Simulation summary

Formula, Space group, Theory, Shear modulus (VRH average) [GPa], Young's modulus (Voigt–Reuss–Hill average) [GPa], VRH Poisson's ratio, v_L (polycrystal) [km/s], Polycrystalline shear wave velocity [km/s], θ_D^el [K]
orthorhombic WSnO4, No. 65, PET-OMAD-S (machine-learned potential), 99.69, 254.1, 0.274, 6.134, 3.421, 496.6